Computed values

According to PET-MAD-S 1.6 (machine-learned potential), Hf substituting for Ca in CaSi2 (I41/amd) (1 in 10) has a ΔE_sub of 1.39 eV.
At the PBEsol0 level, triclinic Ge4RuP4 (P1) shows a theoretical E_g of 2.59 eV.
At the PET-OMat-S (machine-learned potential) level, orthorhombic Sc3Hf2ZrRu3Ir3 (Imm2) shows a formation energy per atom of -0.89 eV/atom.
According to r²SCAN, the neutral point defect v_Mg (next to 2 Ga and 10 Mg) in hexagonal Mg14GaSn (P-6m2) (supercell size: 32 atoms) has an average outward relaxation of the first-neighbor shell around the defect of -0.057 Å and a largest host-atom relaxation distance of 0.248 Å.
According to rVV10, a sheet of HfSn2PtSe8 (Cm) (2 layers) has a cleaving energy of 0.41 J/m2.
According to r2SCAN+SOC, rhombohedral V2Ta3Nb2C7 (R3m) (remark: doubtful: it includes the strain energy of another functional's geometry) has a formation energy per atom of -0.65 eV/atom.
According to HSE06, anatase TiO2(101) (14.0 Å thick layer) has a mean distance to the closest neighbouring atom of 1.864 Å, a slab thickness between the outermost nuclei of 12.76 Å and a minimum interatomic distance of 1.766 Å.
At the PET-OMat-S (machine-learned potential) level, orthorhombic CaSn2Te3(100) (Immm) (11.2 Å thick layer) shows a surface formation energy of 0.39 J/m2.
At the r2SCAN+D3(BJ) level, the neutral point defect v_Zr in tetragonal Zr2TaGe2 (P4/mbm) (40-atom cell, chemical potentials of the pure elements) shows a ΔE_f of 4.41 eV.
According to PBEsol, HfTi3C4 (Cmce) has a V/N of 11.2 A^3/atom.
At the LDA level, orthorhombic NaHF2(001) (Pnnm) (10.3 Å thick layer) shows a theoretical E_g (direct) of 6.376 eV.
At the r²SCAN level, the point defect Zn_Ni in tetragonal TiNiAl5 (P4/mmm) (substitution level 1/4) shows a cell parameter a of 4.073 Å, a c-axis lattice parameter of 6.528 Å, a doped-site bond distance d_avg, averaged over the 8 nearest neighbours of 2.505 Å and a relative change in volume per atom of 1.724 %.
According to PET-OMat-S+D3(BJ) (machine-learned potential), orthorhombic MgGeSbAs (I2_12_12_1) has a V/N of 27.6 A^3/atom.
At the HSE06 level, the point defect Nb_V (next to 4 Pt and 10 V) in tetragonal V7Pt (I4/mmm) (substitution level 1/28) shows a DOS near E_F (about ±0.4 eV) of 0.580 states/eV per atom.
According to r2SCAN-L, a neutral Cu interstitial in Ca2CuN2 (I4/mmm) (25-atom cell, from the pure elements) (remark: doubtful: it includes the strain energy of another functional's geometry) has a ΔE_f of 1.73 eV.
When CaZrO3 (perovskite type, Pnma) is measured, the density is 4.621 g/cm³ (X-ray cell volume). According to HSE06, orthorhombic CaZrO3 (Cmcm) has a cell parameter a of 3.170 Å, a cell parameter along the b axis of 10.41 Å, a c-axis lattice parameter of 7.646 Å, a ρ_calc of 4.721 g cm⁻³, a mean distance to the closest neighbouring atom of 2.138 Å and a minimum interatomic distance of 2.085 Å.
According to LDA, In substituting for Al (site 1 of 5) in NiAg4Al5 (Pm) (1 in 20) (remark: doubtful: it includes the strain energy of another functional's geometry) has a ΔE_sub of 0.51 eV.
At the r²SCAN level, the point defect Ta_Cd in CdTe (substitution level 1/16) (remark: doubtful: the moment doesn't fit the electron count, so bands are partly filled on this k-mesh) shows a net spin magnetization integrated over the cell of 2.75 μB and a max. atomic spin moment m_s of 1.552 μB.
According to HSE06, tetragonal TiIrAl2 (I-4m2) has a DOS near E_F (about ±0.2 eV) of 0.349 states/eV per atom and an average band velocity magnitude at E_F of 5.670 10⁵ m/s.
According to PBEsol, rhombohedral LiCa2AgCl6 (R3) has a cell parameter a of 6.697 Å and a c-axis lattice parameter of 18.30 Å.
At the HSE06 level, a (110) film of ScCuSe2 (about 11 Å thick (on the ordered crystal's own axes), with Te for the outermost Se) shows an electron affinity (EA) of 4.08 eV.
According to PBEsol, monoclinic Ba2PtAs2 (C2/m) has a DOS near E_F (about ±0.2 eV) of 0.421 states/eV per atom, a shear modulus (VRH average) of 25.67 GPa, an isotropic Young's modulus in the Voigt–Reuss–Hill (VRH) scheme of 66.20 GPa, a Voigt-Reuss-Hill Poisson ratio ν_VRH of 0.289, a v_L (polycrystal) of 3.428 km/s and a S-wave velocity of the polycrystalline material of 1.867 km/s.
According to HSE06, the neutral point defect Li_i in rhombohedral Na5H4F (R-3m) (40-atom cell, chemical potentials of the pure elements) (remark: doubtful: it includes the strain energy of another functional's geometry) has a ΔE_f of 2.55 eV.
At the HISS+SOC level, tetragonal CdSiN2(110) (I-42d) (13.5 Å thick layer) shows a theoretical E_g (direct) of 3.515 eV.
According to r²SCAN, a neutral Zn vacancy (site 8 of 8) in Zn8SSe7 (P3m1) (48-atom cell, from the pure elements) has a ΔE_f of 4.16 eV.
At the r²SCAN level, the point defect P_Ge in monoclinic GeSi7 (C2/m) (substitution level 1/6) (remark: doubtful: the k-mesh, or the interpolation on it, may be too coarse) shows a cell parameter a of 6.667 Å, a cell parameter along the b axis of 3.859 Å and a c-axis lattice parameter of 25.34 Å.
At the SOGGA level, Te substituting for Br (site 2 of 5) in CsHf2Br9 (P2/c) (1 in 36) (remark: doubtful) shows a theoretical largest energy gap near the Fermi level of 1.606 eV.
According to mBEEF, CaRuPb2O6 (P21/c) has a DOS near E_F (about ±0.4 eV) of 0.226 states/eV per atom, a near-E_F spin polarization of 63.06 % and a max. atomic spin moment m_s of 1.574 μB.
According to r²SCAN, the point defect Pb_Mg in rhombohedral MgLa2GeO6 (R-3) (substitution level 1/4) has a theoretical largest energy gap near the Fermi level of 2.899 eV and a theoretical energy gap between occupied and unoccupied states of 2.899 eV.
At the PBEsol level, BaIrO4 (C2/c) shows a V/N of 16.2 A^3/atom.
At the HSE06 level, monoclinic Au3InSbBi(010) (P2_1/m) (8.2 Å thick layer) (remark: doubtful: it includes the strain energy of another functional's geometry) shows a surface formation energy of 0.32 J/m2.
At the HISS level, cubic Cr4AlTe8(001) (F-43m) (11.1 Å thick layer) (remark: doubtful: this k-mesh is coarse for a metal) shows a workfunction of 5.73 eV.